First-principles data

Crystal  Space group  Theory  Total spin moment M_spin with spin–orbit coupling (SOC) [μB per formula unit]
Rb2Pu3AsO12  P-1  r2SCAN+U  6.62
A15 Zr3Sn  Pm-3n  r²SCAN  0.73
Sr-Ir-Al compound Sr2IrAl2  R-3m  r²SCAN  0.37
calcium gold antimonide (Ca3AuSb2)  Pnma  r2SCAN+rVV10  0.86
yttrium iridium antimonide (Y6IrSb2)  P-62m  r2SCAN+rVV10  3.35
Hf-Zr-V compound HfZr3V8  R3m  r²SCAN  3.38
Nb-In-Bi compound Nb6InBi  Pm-3  r²SCAN  0.73
barium strontium uranium oxide (Ba4SrU3O12)  C2  r2SCAN+U  3.78
Pu-Ga compound Pu5Ga3  I4/mcm  r²SCAN  26.98